DFT results

When the (01-12) Li3Ga2 surface [R-3m, rhombohedral] (outermost layer Li, subsurface Li and Ga and, on the other side, outermost layer Li, subsurface Ga) is calculated with r2SCAN meta-GGA, the mean surface energy γ is 0.80 J m⁻² and the mean surface stress (fxx + fyy)/2 (tension positive) is 0.5 N/m. When the (0001) surface of GaSe [P-6m2] (ending in Se over Ga) is calculated with r2SCAN+rVV10, the mean surface energy γ is 0.13 J m⁻², the energy per unit area to cleave the crystal is 16.0 meV Å⁻² and the mean surface stress (fxx + fyy)/2 (tension positive) is 0.1 N/m. When the (0 1 0) TiNb4In surface [Cmmm, orthorhombic] (outermost layer TiIn, subsurface Nb and, on the other side, outermost layer Nb, subsurface Nb and Nb) is calculated with r2SCAN meta-GGA, the mean surface energy γ is 1.74 J m⁻² and the mean surface stress (fxx + fyy)/2 (tension positive) is 2.3 N/m. We ran r2SCAN meta-GGA on the (0001) gamma-Ni31Si12 surface (outermost layer 3 Ni, subsurface Ni and, on the other side, outermost layer 3 Ni, subsurface Si) and found that its mean surface energy γ is 2.11 J m⁻² and its mean surface stress (fxx + fyy)/2 (tension positive) is 1.4 N/m. When the (0 0 1) Ti11Se4 surface [C2/m, monoclinic] (outermost layer a half-occupied layer of Se, subsurface Ti and, on the other side, outermost layer a half-occupied layer of Se, subsurface 2 Ti) is calculated with r2SCAN meta-GGA, the mean surface energy γ is 1.28 J m⁻² and the mean surface stress (fxx + fyy)/2 (tension positive) is 0.2 N/m. We ran r2SCAN meta-GGA on the (0 1 0) Y6P5Se surface [C2/m, monoclinic] (outermost layer Y2PSe, subsurface Y2P2 and, on the other side, outermost layer Y2P2, subsurface Y2P2) and found that its mean surface energy γ is 1.47 J m⁻² and its mean surface stress (fxx + fyy)/2 (tension positive) is 1.0 N/m. We ran r2SCAN meta-GGA on the (10-10) GdAgGe surface [P-62m, hexagonal] (outermost layer a half-occupied layer of Ag, subsurface Ge and, on the other side, outermost layer a half-occupied layer of Ag, subsurface GdAgGe) and found that its mean surface energy γ is 1.38 J m⁻² and its mean surface stress (fxx + fyy)/2 (tension positive) is 0.6 N/m. We ran r2SCAN meta-GGA on the (001) surface of Nb15MoO41 [C2] (ending in O over O and Nb and, on the other side, ending in O over Nb and O) and found that its mean surface energy γ is 1.00 J m⁻² and its mean surface stress (fxx + fyy)/2 (tension positive) is 0.4 N/m. We ran r2SCAN meta-GGA on the (110) surface of Ba5Sr4In4 [I4/m] (ending in Ba over In and, on the other side, ending in Sr over In) and found that its mean surface energy γ is 0.47 J m⁻² and its mean surface stress (fxx + fyy)/2 (tension positive) is 0.1 N/m. We ran r2SCAN meta-GGA on the (0 1 1) TaNb2B4 surface [Immm, orthorhombic] (outermost layer B, subsurface B and B and, on the other side, outermost layer Nb, subsurface Ta) and found that its mean surface energy γ is 3.67 J m⁻² and its mean surface stress (fxx + fyy)/2 (tension positive) is 2.7 N/m. We ran r2SCAN meta-GGA on the (0 0 1) Sr2InGa7 surface [P-4m2, tetragonal] (outermost layer a half-occupied layer of Sr, subsurface Ga and 2 Ga and, on the other side, outermost layer a half-occupied layer of Sr, subsurface Ga and InGa) and found that its mean surface energy γ is 0.96 J m⁻² and its mean surface stress (fxx + fyy)/2 (tension positive) is 1.1 N/m. We ran r2SCAN meta-GGA on the (0001) YRhSn surface [P-62m, hexagonal] (outermost layer Rh2Sn3, subsurface Y3Rh and, on the other side, outermost layer Y3Rh, subsurface Rh2Sn3) and found that its mean surface energy γ is 1.53 J m⁻² and its mean surface stress (fxx + fyy)/2 (tension positive) is 1.1 N/m. We ran r2SCAN meta-GGA on the (1 1 1) filled skutterudite PrFe4Sb12 surface (outermost layer a half-occupied layer of Fe, subsurface 3 Sb) and found that its mean surface energy γ is 0.87 J m⁻² and its mean surface stress (fxx + fyy)/2 (tension positive) is 0.4 N/m. When the (3 1 1) spinel Ni3O4 surface (outermost layer 2 O (out of 3 O), subsurface O and, on the other side, outermost layer O (out of 3 O), subsurface Ni) is calculated with r2SCAN meta-GGA, the mean surface energy γ is 1.45 J m⁻² and the mean surface stress (fxx + fyy)/2 (tension positive) is 1.7 N/m. When the (101) surface of Ag2HgSiS4 [I-42m] (ending in half a plane of Hg over S) is calculated with r2SCAN meta-GGA, the mean surface energy γ is 0.32 J m⁻² and the mean surface stress (fxx + fyy)/2 (tension positive) is -0.1 N/m. We ran r2SCAN meta-GGA on the (001) surface of BaGaN [C2/m] (ending in half a plane of Ba over N and, on the other side, ending in half a plane of Ba over 2 Ga) and found that its mean surface energy γ is 0.87 J m⁻² and its mean surface stress (fxx + fyy)/2 (tension positive) is 0.1 N/m. We ran r2SCAN+rVV10 on the (1-10) surface of Ag2AsPSe4 [P1] (ending in Ag over Se) and found that its mean surface energy γ is 0.48 J m⁻², its empty surface state depth below EC is 0.29 eV and its mean surface stress (fxx + fyy)/2 (tension positive) is 0.5 N/m. We ran r2SCAN meta-GGA on the (1 1 0) Be2SnSiP4 surface [I-4, tetragonal] (outermost layer BeSnP2, subsurface P and, on the other side, outermost layer P, subsurface BeSi) and found that its mean surface energy γ is 1.08 J m⁻², its empty surface state depth below EC is 0.51 eV and its mean surface stress (fxx + fyy)/2 (tension positive) is 0.5 N/m. We ran r2SCAN+rVV10 on the (10-10) HgCdTe2 surface [P3m1, trigonal] (outermost layer HgTe, subsurface CdTe and, on the other side, outermost layer CdTe, subsurface HgTe) and found that its mean surface energy γ is 0.27 J m⁻² and its mean surface stress (fxx + fyy)/2 (tension positive) is 0.3 N/m. When the (1 0 1) SrAl4 surface [I4/mmm, tetragonal] (outermost layer Sr, subsurface Al and, on the other side, outermost layer Al, subsurface Al and Al) is calculated with r2SCAN meta-GGA, the mean surface energy γ is 0.97 J m⁻² and the mean surface stress (fxx + fyy)/2 (tension positive) is 0.7 N/m. When the (0 0 1) Mo2SbS2 surface [P21/m, monoclinic] (outermost layer S, subsurface Sb and, on the other side, outermost layer Mo, subsurface S) is calculated with r2SCAN meta-GGA, the mean surface energy γ is 1.10 J m⁻² and the mean surface stress (fxx + fyy)/2 (tension positive) is -0.3 N/m. When the (10-11) surface of Ti3NbAl2C2 [P3m1] (ending in Nb over C and, on the other side, ending in Al over Ti and C) is calculated with r2SCAN meta-GGA, the mean surface energy γ is 2.32 J m⁻² and the mean surface stress (fxx + fyy)/2 (tension positive) is 1.5 N/m. When the (0 1 0) Hf7TiO16 surface [P1, triclinic] (outermost layer a half-occupied layer of O, subsurface O and O and, on the other side, outermost layer a half-occupied layer of O, subsurface O and 2 O) is calculated with r2SCAN meta-GGA, the mean surface energy γ is 1.36 J m⁻² and the mean surface stress (fxx + fyy)/2 (tension positive) is 4.0 N/m. When the (10-10) ScMnGe surface [P-62m, hexagonal] (outermost layer Sc, subsurface Ge) is calculated with r2SCAN meta-GGA, the mean surface energy γ is 1.64 J m⁻² and the mean surface stress (fxx + fyy)/2 (tension positive) is 0.4 N/m.